Calculations on the (10-11) surface of ilmenite-type VCuO3 (R-3, #148) (O termination above Cu, from the bulk band edges) with DFT-HSE06 yield an electron affinity χ of 4.62 eV.
Calculations on the (001) surface of MgCdSn2P4 (I-4) (ending in half a plane of CdSn over 2 P, from the bulk band edges) with DFT-HSE06 yield an electron affinity χ of 3.08 eV.
With DFT-r2SCAN, we obtain for the (110) surface of fresnoite-type barium titanium germanate (P4bm, #100) (Ba termination above 2 O, from the bulk band edges) an electron affinity χ of 1.06 eV.
Calculations on the (10-2) surface of SrInTaO5 (C2/c) (ending in O over O and SrInTaO, from the bulk band edges) with DFT-HSE06 yield an electron affinity χ of 2.22 eV.
Calculations on the (001) surface of weberite-type NbGd3O7 (Cmcm, #63) (2 O termination above GdNb, from the bulk band edges) with DFT-r2SCAN yield an electron affinity χ of 1.96 eV.
With DFT-r2SCAN, we obtain for the (11-1) surface of BaGa2Si2O8 (C2/c) (ending in GaSi over 2 O, from the bulk band edges) an electron affinity χ of 2.39 eV.
Calculations on the (111) surface of CsCN7 (P212121) (ending in half a plane of N over half a plane of N, CN (out of CN2), CsN (out of CsN2) and 2 N, from the bulk band edges) with DFT-r2SCAN yield an electron affinity χ of 2.58 eV.
Calculations on the (001) surface of HfPtSr2O6 (P21/c, #14) (2 O termination above PtHf, from the bulk band edges) with DFT-r2SCAN yield an electron affinity χ of 3.19 eV.
Calculations on the (10-10) surface of BaPtF6 (R-3m) (ending in F over 2 F and BaPt, from the bulk band edges) with DFT-r2SCAN yield an electron affinity χ of 5.01 eV.
Calculations on the (001) surface of Ca2BaGe3O9 (P-1, #2) (O termination above 2 O, from the bulk band edges) with DFT-HSE06 yield an electron affinity χ of 1.65 eV.
Calculations on the (111) surface of MnCaF6 (Fm-3m, #225) (half a layer of Ca termination above 3 F, from the bulk band edges) with r2SCAN+U yield an electron affinity χ of 5.42 eV.
Calculations on the (001) surface of BaCu2Te2 (Pnma) (ending in CuTe over Cu, from the bulk band edges) with DFT-HSE06 yield an electron affinity χ of 3.50 eV.
With DFT-r2SCAN, we obtain for the (010) surface of Ga6Ca5O14 (Cmc21, #36) (2 O (out of CaO2) termination above O, half a layer of Ga, Ca (out of CaO2) and 2 O, from the bulk band edges) an electron affinity χ of 2.73 eV.
Calculations on the (10-1) surface of La2NiMnO6 (P21/c) (ending in O over O and O, from the bulk band edges) with r2SCAN+U yield an electron affinity χ of 4.10 eV.
With DFT-r2SCAN, we obtain for the (111) surface of cubic Mo4GaSe8 (Ga termination above Se, from the bulk band edges) an electron affinity χ of 5.32 eV.
Calculations on the (010) surface of ZnCdSe2 (Cm, #8) (ZnCdSe2 termination above ZnCdSe2, from the bulk band edges) with DFT-HSE06 yield an electron affinity χ of 4.30 eV.
With DFT-HSE06, we obtain for the (110) surface of IrRuBiBa3O9 (Cc, #9) (BaBi1.5 (out of Ba2Bi2) termination above O, 2 O and 2 O, from the bulk band edges) an electron affinity χ of 2.06 eV.
Calculations on the (101) surface of HfBaTe3 (Pnma, #62) (half a layer of Te termination above Ba, from the bulk band edges) with r2SCAN+rVV10 yield an electron affinity χ of 4.41 eV.
With DFT-HSE06, we obtain for the (01-15) surface of Al3FeZn2O8 (R-3m, #166) (half a layer of Al termination above 2 O, from the bulk band edges) an electron affinity χ of 3.71 eV.
Calculations on the (10-1) surface of thulium pentaphosphide (P21/m, #11) (2 P termination above TmP2, from the bulk band edges) with DFT-HSE06 (remark: 4f levels left out) yield an electron affinity χ of 5.44 eV.
With DFT-HSE06, we obtain for the (110) surface of AgHg2AlTe4 (I-42m) (ending in half a plane of Hg over Te, from the bulk band edges) an electron affinity χ of 4.51 eV.
Calculations on the (100) surface of In2GeS4 (Pnma) (ending in S over Ge, from the bulk band edges) with DFT-r2SCAN yield an electron affinity χ of 4.95 eV.
With DFT-HSE06, we obtain for the (201) surface of CaFe2O4-type magnesium aluminum oxide (Al termination above O, from the bulk band edges) an electron affinity χ of 1.69 eV.
With DFT-HSE06, we obtain for the (12-1) surface of Ge3Si13 (P1, #1) (Ge2Si6 termination above GeSi7, from the bulk band edges) an electron affinity χ of 4.13 eV.
Calculations on the (001) surface of CsBrF (I4/mmm, #139) (F termination above Cs, from the bulk band edges) with DFT-HSE06 yield an electron affinity χ of 2.30 eV.
With DFT-HSE06, we obtain for the (010) surface of BT2 (Pnma, #62) (BaTi2O5 termination above BaTi2O5, from the bulk band edges) an electron affinity χ of 2.04 eV.
With DFT-HSE06, we obtain for the (10-4) surface of Ge7Si9 (P1, #1) (Ge3Si5 termination above Ge4Si4, from the bulk band edges) an electron affinity χ of 4.04 eV.
Calculations on the (100) surface of Ti2VO5 (C2/c) (ending in VO over O, from the bulk band edges) with DFT-HSE06 yield an electron affinity χ of 3.09 eV.
Calculations on the (110) surface of inverse perovskite PbCa3O (half a layer of Ca termination above CaPbO, from the bulk band edges) with DFT-r2SCAN yield an electron affinity χ of 1.61 eV.
Calculations on the (001) surface of WYN3 (C2/c, #15) (N termination above 2 N, from the bulk band edges) with DFT-r2SCAN yield an electron affinity χ of 3.43 eV.
With r2SCAN+rVV10, we obtain for the (001) surface of In5AuTe8 (C2, #5) (InTe2 termination above Te, from the bulk band edges) an electron affinity χ of 4.42 eV.
With DFT-HSE06, we obtain for the (101) surface of In5AgTe8 (P-42m, #111) (2 Te termination above 2 In, from the bulk band edges) an electron affinity χ of 4.50 eV.